Simulation summary

According to DFT-PBE, PbSnSr2O6 (P4/mmm) (remark: without LO-TO splitting) has a highest Γ-point phonon frequency of 674 cm^-1.
At the DFT (r2SCAN) level, Nb5N6 (P63/mcm) (-2% biaxial strain parallel to (11-20)) shows a half-trace of the in-plane stress tensor (compression negative) of -12.40 GPa.
At the DFT-PBE level, beta-strontium disilicide (I41/amd) (under biaxial strain of +1.5% in the (001) plane, other dimensions fixed) shows a density of states within about 0.2 eV of the Fermi energy of 0.311 states/eV per atom, a total energy per atom referenced to zero strain of 3.391 meV per atom and a half-trace of the in-plane stress tensor (compression negative) of 1.580 GPa.
According to AM05, C15 Mn2Zr (ISPIN = 1) has a density of states within about 0.2 eV of the Fermi energy of 1.818 states/eV per atom.
At the DFT (LDA) level, AlGa2InP4 (Cm) (remark: doubtful) shows an electron effective mass of 0.11 m_e.
At the DFT-PBE level, SnPbK2Br6 (P4/mmm) (under 1 GPa pressure) shows an electron effective mass of 0.15 m_e.
According to DFT (r2SCAN), Mn4ZnCoO8 (F-43m) has a largest single-site spin moment (m_max) of 3.880 μ_B.
At the PET-OMat-S (machine-learned potential) level, GaPSe4 (I-4) (under biaxial strain of -3.6% in the (001) plane, other dimensions fixed) shows a total energy per atom referenced to zero strain of 7.096 meV per atom and a half-trace of the in-plane stress tensor (compression negative) of -1.230 GPa.
According to DFT-PBE, Ge3NiP3 (P21) has a magnetic moment of 0.00 μB per atom.
At the PBE+D3(BJ) level, MoTaS2Se2 (P-6m2) (-2.4% biaxial strain parallel to (0001)) (remark: without LO-TO splitting) shows a highest Γ-point phonon frequency of 397 cm^-1.
According to MACE-MPA-0 (machine-learned potential), TiGeO4 (Cmmm) has an atomic volume of 10.2 Å³ per atom.
As measured, In2O3 (Ia-3) has a formation enthalpy of -221.3 kcal/mol, or -1.919 eV/atom (298 K). According to rSCAN, Rh2O3(II)-type indium sesquioxide (remark: doubtful: it includes the strain energy of another functional's geometry) has a ΔEf of -1.85 eV atom⁻¹.